Computed values

tetragonal La$_2$RhPt$_3$Sn$_4$ (space group P$\bar{4}$m2), P = 6 GPa
functional: hybrid DFT (HSE06)
density of states within about 0.2 eV of the Fermi level: 0.391 states/eV per atom